Calculations on the etch step (*N)2(*NH)SiH + H2O(g) → (*N)2(*NH)Si(OH) + H2(g) (H2O replacing H) on β-phase Si3N4 (0001) surface functionalized with NH2 at 6.0 groups/nm² and NH at 6.0 groups/nm² (1.50 nm² cell) with HSE06-D3(BJ)//r2SCAN+rVV10 with a ωB97M-V cluster correction (remark: r2SCAN+rVV10 missed its lab check on barriers) yield an activation barrier (from the adsorbed state) of 2.26 eV, a transition-state energy (relative to the separated reactants) of 1.69 eV and a reverse barrier (from the adsorbed products) of 3.06 eV.
With rev-vdW-DF2 with HSE06 band edges, we obtain for a boron substitutional on selenium (B_Se) in cristobalite-like GeSe2 (space group I-42d) (with the pure elements as reservoirs) (remark: not checked against measurements) a formation energy with Fermi level in mid gap of 2.48 eV and a most stable charge with Fermi level in mid gap of -1 e.
Calculations on the elementary step Ni(CH3N(CH3)CHCH(CH3)O)_ad → Ni_ad + CH3N(CH3)CHCH(CH3)O_ad on silicon-terminated NiSi2(111) with rev-vdW-DF2 (remark: this method puts whole depositions too far uphill) yield a reaction energy (each species adsorbed separately) of 0.30 eV.
Calculations on gaseous Mo(CF3)F5 (name: pentafluoro(trifluoromethyl)molybdenum) with ωB97M-V//ωB97X-D3(BJ) yield a F 2p share of the orbital emptied by vertical ionization of 50 %, a Mo 4d share of the orbital emptied by vertical ionization of 22 %, a C 2p share of the orbital emptied by vertical ionization of 15 %, a C 2s share of the orbital emptied by vertical ionization of 6 %, a share of the orbital emptied by vertical ionization that lies outside the free atoms' occupied shells of 5 % and a root-mean-square radius of the orbital emptied by vertical ionization of 1.7 Å.
Calculations on one N atom replacing one O atom in a-InGaZnO4 at a reduced density of 5.24 g/cm³ (at an O site originally bonded to Ga at 1.87 Å, In at 2.11 Å, In at 2.15 Å) with hybrid DFT (HSE06) (remark: a learned potential made the glass; not checked against measurements, and a related check on crystals missed; a single hole may be bound too weakly; one site in one model) yield an effective correlation energy U of -0.40 eV.
With hybrid DFT (HSE06), we obtain for the iron interstitial (Fe_i) in corundum (Al2O3) (charge +3, spin 1/2, about Ci symmetry, nucleus: Fe with 6 O at 1.88 to 1.89 Å and 2 Al at 2.27 Å, part of the defect and with the most spin) (remark: transition-metal guests' couplings missed their lab check; the orbital term is left out, and may be large) an isotropic ⁵⁷Fe hyperfine coupling a of -14.2 MHz and an axial ⁵⁷Fe hyperfine coupling b (A∥ = a + 2b) of 16.2 MHz.
Calculations on the gas-phase ion-pair formation e⁻ + SiMe3(dmae) → SiMe2(dmae)⁺ + CH3⁻ + e⁻ (dmae: 2-dimethylaminoethoxo) with r2SCAN-D4//ωB97X-D3(BJ) (remark: not checked against measurements) yield a thermochemical threshold energy at 0 K of 7.69 eV.
With DFT (r2SCAN), we obtain for O at the Σ3 (111)[1-10] STGB of Mo (bcc) (1.45 solute atoms per nm²) (remark: this method missed its lab check) a segregation energy from its most stable site in bulk Mo (negative if bound) (most stable site) of -2.67 eV.
Calculations on the reaction H2* → 2 H* on Al/Ni-terminated NiAl(110) precovered with 12.8 Al per nm² (0.94 nm² cell) with optB88-vdW//rev-vdW-DF2 (remark: the same calculation in rev-vdW-DF2 missed its lab check on clean surfaces' barriers) yield an activation barrier from the adsorbed reactant of 0.99 eV, a reverse activation barrier from the separately adsorbed products of 1.15 eV, an energy of the transition state relative to the gas-phase reactant of 0.93 eV and an energy of the transition state less that on the clean surface, both relative to the gas of 0.66 eV.
With r2SCAN+rVV10, we obtain for a free-standing (001) film of 6 cation layers cut from monoclinic (P21/c) ZrO2 (2×1 cell, bare) (remark: not checked against measurements; the k-mesh can miss a band edge) an electron affinity (from the bulk band edge, mean of both faces) of 4.16 eV.
Calculations on wurtzite GaN with 4.17% Er on the cation sublattice (stress-free, one quasi-random Ga46Er2N48 cell) with DFT (r2SCAN) (remark: not checked against measurements) yield a longitudinal sound speed along c at open circuit of 7.71 km/s.
With r2SCAN-D4/SMD//B3LYP-D4, we obtain for the aqueous cleavage of the B-F bond of [B(OH)3-F]⁻ by water (3 further explicit waters, in pure water, dissociative path) (remark: this method missed its lab check) a Gibbs energy of the reactant complex relative to the separated reactants (25 °C) of 0.4 kJ/mol, a Gibbs energy of the first transition state relative to the separated reactants (B-F breaks, 25 °C) of 25.3 kJ/mol, a Gibbs energy of the intermediate relative to the separated reactants (with the bond broken and nothing in its place, 25 °C) of -8.1 kJ/mol, a Gibbs energy of the second transition state relative to the separated reactants (B-O forms, 25 °C) of 30.3 kJ/mol and a Gibbs energy of the product complex relative to the separated reactants (25 °C) of 25.2 kJ/mol.
Calculations on Pt(MeCp)Me3 adsorbed on hydroxylated monoclinic HfO2(-111), with 2.3 terminal OH, 2.3 bridging OH and 2.3 H2O per nm² (coverage 0.76 per nm², intact) with r2SCAN+rVV10 yield a net Bader charge on the adsorbate of 0.03 e and a vacuum level shift on adsorption of -0.09 eV.
Calculations on a surface O atom (bonded to 3 Zn, and to Mo of the adsorbate; 0.1 Å above the adsorbate-free surface's top heavy atom; O-Zn 2.00 to 2.10 Å, O-adsorbate Mo 2.10 Å) beside the adsorbed product of the step MoO2Cl2 → MoO2Cl* + Cl* on clean (10-10) surface of wurtzite ZnO (coverage 0.75 per nm²) with HSE06 ΔSCF on r2SCAN+rVV10 geometries (remark: its lab check passed, but had no case like this; the product may have lower forms) yield a core-level O 1s binding energy (from the vacuum level of the adsorbate-free surface, calibrated to one measured line) of 535.83 eV and a core-level O 1s binding-energy shift (relative to the substrate's own line) of 0.46 eV.
With DFT (LDA), we obtain for the polar Pca2₁ phase of Hf0.5Zr0.5O2 with 6.25 cat.% Gd and compensating vacancies on 1.56% of O sites (stress-free, one quasi-random Hf15Zr15Gd2O63 cell, lowest unconstrained path found for polarization reversal in 32 formula units) (remark: not checked against measurements) a switching barrier of 36.2 meV per formula unit.
With DFT-PBEsol, we obtain for the polar Pca2₁ phase of ZrO2 with 6.25 cat.% Sc and compensating vacancies on 1.56% of O sites (clamped to the polar phase's (001) plane at -2% biaxial strain, in its own lowest orientation, one quasi-random Zr30Sc2O63 cell) (remark: not checked against measurements) a shortest edge of the pseudocubic cell of 4.949 Å, a middle edge of the pseudocubic cell of 5.141 Å and a longest edge of the pseudocubic cell of 5.270 Å.